Crystal & Case & Functional & Remark & CBM weight on V [%] & CB edge exchange splitting (minority spin minus majority spin) [eV] \\
\hline
c-Ge (Fd-3m) at a substitutional V doping level of 6.8×10²⁰ cm⁻³ (atomic fraction 1.56%) & neutral dopants in a periodic supercell, undoped r2SCAN lattice parameters, without SOC, CBM taken at L & LAK on r2SCAN geometries & not checked against measurements & 0.5 & 0.009 \\